At the hybrid DFT (HSE06) level, Zr on Y's site next to interstitial H in cubic Y2O3 (Ia-3) (charge -1, spin 1/2, on the Y site with 6 O at a mean 2.28 Å, about C1 symmetry, nucleus: Zr with 6 O at 2.15 to 2.26 Å, part of the defect and with the most spin) (remark: hardly checked against measurements for such a metal; much of the isotropic part may be the PAW potential's error; the isotropic part is numerically unsure by about 3 MHz; the orbital term is left out, and may be large; the isotropic part lacks core polarization) shows a ⁹¹Zr Fermi contact term A_iso of -60.4 MHz.
At the hybrid DFT (HSE06) level, a pair made of substitutional Ge and a C self-interstitial in C (Fd-3m) (charge -1, spin 1/2, about Cs symmetry, nucleus: C with 3 C at 1.33 to 1.40 Å, part of the defect and with the most spin) shows a ¹³C isotropic hyperfine parameter a_iso of 79.1 MHz, a b(¹³C) (where A∥ = a + 2b) of 78.2 MHz, a net spin within the atom's Voronoi cell of 0.659 electrons, a s-projected spin magnetization within the atom's PAW sphere of 0.025 electrons and a p-orbital spin population in the atom's PAW sphere of 0.422 electrons.
According to DFT (PBEsol), Mo substituting for Ir at the Σ5 (310)[001] symmetric tilt grain boundary in IrAl with the CsCl structure (one solute per 0.85 nm² of boundary area) (remark: not checked against measurements) has a Rice-Wang ΔW_sep per solute, most favorable free-surface site on either side of the fracture (< 0 embrittling) of 0.56 eV.
At the DFT (r2SCAN) level, vacancy-mediated migration of Ta in IrSi (Pnma) (Ir sublattice, paired with V_Ir, lattice parameters b < a < c) (remark: not checked against measurements; an upper bound; activation energies built on it missed their lab check) shows a migration energy along [010] of 3.31 eV, an in-plane (100) migration barrier, upper bound of 3.55 eV, an upper bound on the 3D migration barrier of 3.66 eV and an energy of the highest solute–vacancy exchange transition state above the lowest-energy solute–vacancy pair of 3.02 eV.
According to RPBE//rev-vdW-DF2, the reaction IrCp(CO)2* → IrCp(CO)* + CO* on Ir(111) precovered with 1.2 (Cp) per nm² (simulation cell of 1.61 nm² in the surface plane) (remark: an adsorbate's ring lies on the surface, and has nearly left its metal) has an activation barrier relative to the adsorbed reactant of 0.44 eV.
At the HISS level, a pair made of substitutional C and a Cl interstitial defect in Si (net magnetization 1 μB (q = 0), 0 μB (q = -1), metastable geometry for q = 0) (remark: it has rearranged away from the named sites; this method missed its lab check) shows an acceptor ionization energy (-/0) of 1.34 eV and an Ec − ε(-/0) of 0.08 eV.
According to r2SCAN+rVV10//rev-vdW-DF2, CHCHCCHCHC* dissociation into CHCCHCHC* and CH* on Pt(111) (remark: not checked against measurements) has a reaction energy E_rxn, non-interacting separate adsorbates of -0.39 eV.
At the DFT (r2SCAN) level, brittle cleavage along a (10-10) sheet of Mn solutes occupying Al lattice sites in AlN (P6_3mc) (wurtzite-type, 1 Mn per 4 planar primitive cells (1.62 at./nm²), electrically neutral cell, fracture through the 1.79 Å gap between atomic planes, Al and N in the outermost layer of each face) shows a cohesive stress at a rigid separation of 0.25 Å of 35.7 GPa, a cohesive stress at a rigid separation of 0.45 Å of 41.7 GPa, a cohesive stress at a rigid separation of 0.65 Å of 39.5 GPa, a cohesive stress at a rigid separation of 0.9 Å of 32.6 GPa, a cohesive stress at a rigid separation of 1.4 Å of 18.2 GPa and a cohesive stress at a rigid separation of 2.2 Å of 5.84 GPa.
According to r2SCAN+rVV10 on rescaled r2SCAN geometries, the bound Cl–vacancy pair, with the vacancy on the Ni site, in Ni2Si (Pnma) (Cl–vacancy complex on the most favourable inequivalent Ni site, 8-fold Ni coordination, with one Si displaced from its own site into an Ni site, with vacancy formation, Cl drawn from HCl giving off H2, Ni reservoir the pure element) (remark: not checked against measurements) has a solution energy E_sol excluding zero-point energy of 5.74 eV and a heat of solution with the ZPE correction calculated in r2SCAN of 5.73 eV.
At the HSE06 on r2SCAN+rVV10 geometries level, the P21/c monoclinic phase of ZrO2 with Sc dopants on 3.12% of cation sites and V co-dopants on 3.12% (fully relaxed Zr30ScVO64 supercell, one special quasi-random structure) (remark: not checked against measurements) shows a relative energy with respect to the ferroelectric Pca2_1 phase of -57.7 meV per formula unit.
According to r2SCAN+rVV10, a single C adatom on one-layer MoSe2 (remark: not checked against measurements; the adatom is metastable, as it's lower once it enters or rearranges the surface) has a ΔE_ads from the free atom (negative = exothermic) of -3.872 eV.
According to r2SCAN+rVV10, a near-interface Ga dangling bond with three N back-bonds at SiO2 on both polar faces of GaN (0.7 Å into the GaN from interface 1, the Ga face, (0001), of GaN against SiO2, total charge 0, reaction: among the atoms of Ga-H + H′2, a step that breaks Ga-O, Ga-H and H-H and forms Ga-H and H-H) (remark: one path at one site in one model; the products have a lower arrangement; not checked against measurements) has an energy change of the reaction (products minus reactants) of 0.63 eV.